Computed values

Q: What does r2SCAN+rVV10 on rescaled rev-vdW-DF2 geometries give for atomic hydrogen adsorbed on the silicon-terminated (011) surface of IrSi (axes b < a < c, 1.3 H atoms/nm², most stable site) (remark: the same calculation in rev-vdW-DF2 missed its lab check on pure metals)?
A: The adsorption energy (H taken from gaseous ½ H2, negative if exothermic) is -0.53 eV.

Task: estimate the rev-vdW-DF2//r2SCAN+rVV10 result for the reaction GaCH3(g) → GaCH3* (adsorption of a growth species) on H-terminated GaP(001)-(2×2) (one H on each dimer, 1.18 nm² cell) (remark: not checked against measurements).
Answer: adsorption energy (negative if bound) -0.79 eV

Task: estimate the HSE06-D3//r2SCAN+rVV10 result for AlCl3 adsorbed on hydroxylated rutile SnO2(110), with 4.7 terminal OH and 4.7 bridging OH per nm² (coverage 0.78 per nm², intact) (remark: not checked against measurements; depends on the slab's thickness; a bond of the surface opens).
Answer: adsorption energy (against half a free Al2Cl6 molecule) -1.73 eV

Task: estimate the rev-vdW-DF2//r2SCAN+rVV10 result for the reaction GaCl(g) → GaCl* (adsorption of a growth species) on H-covered InN(0001)-(2×2) surface with N adatoms (1.30 nm² cell) (remark: not checked against measurements; a bond of the slab itself opens).
Answer: adsorption energy (negative if bound) -1.41 eV

Task: estimate the r2SCAN+rVV10 result for one Ne atom on free-standing monolayer 1H-WSe2 with two Se vacancies, one in each face and as close as they can be (remark: r2SCAN+rVV10 missed its lab check on the few such cases measured).
Answer: adsorption energy (in its physisorption well, negative if bound) -0.086 eV

Task: estimate the r2SCAN+rVV10 result for AlMe2Cl adsorbed on the bare Rh(111) surface (coverage 1.01 per nm², intact) (remark: this method missed its lab check; partly dissociated, with a bond stretched by over 18%; at best metastable, as a reacted form is lower in r2SCAN+rVV10).
Answer: adsorption energy (against half a free [AlMe2Cl]2 molecule) -1.76 eV

Q: What does RPBE-D3//r2SCAN+rVV10 give for AlMe2Cl adsorbed on bare α-Al2O3(0001) (coverage 0.73 per nm², intact) (remark: not checked against measurements)?
A: The adsorption energy (against half a free [AlMe2Cl]2 molecule) is -3.31 eV.

Task: estimate the r2SCAN+rVV10 result for the complex of one CO2 molecule with a free-standing hexagonal BN monolayer whose pore (one missing six-atom ring) is lined by 6 H atoms, one per rim atom (remark: r2SCAN+rVV10 missed its lab check on the few such cases measured; the molecule can also react with the sheet).
Answer: adsorption energy (in its physisorption well, negative if bound) -0.202 eV

Q: What does RPBE-D3//r2SCAN+rVV10 give for AlMe3 adsorbed on amorphous HfO2 with 6.7 F per nm² (coverage 0.84 per nm², intact) (remark: not checked against measurements; one small patch, and a learned potential made the glass; the surface is metastable, as it has a lower form)?
A: The adsorption energy (against half a free Al2Me6 molecule) is -0.95 eV.

Task: estimate the rev-vdW-DF2 on r2SCAN+rVV10 geometries result for one neon atom on defect-free free-standing single-layer hexagonal BN (remark: r2SCAN+rVV10 missed its lab check on the few such cases measured).
Answer: adsorption energy (in its physisorption well, negative if bound) -0.036 eV

Q: What does RPBE-D3//r2SCAN+rVV10 give for AlMe3/Si(100)-(2×1):F with one F on each dimer atom (coverage 0.85 per nm², intact) (remark: not checked against measurements; at best metastable, as a reacted form is lower in r2SCAN+rVV10)?
A: The adsorption energy (against half a free Al2Me6 molecule) is 0.13 eV.

Q: What does r2SCAN+rVV10 give for the reaction GaCH3(g) → GaCH3* (adsorption of a growth species) on bare GaAs(001)-β2(2×4) (2.55 nm² cell) (remark: not checked against measurements; includes a rearrangement of the surface)?
A: The adsorption energy (negative if bound) is -2.76 eV.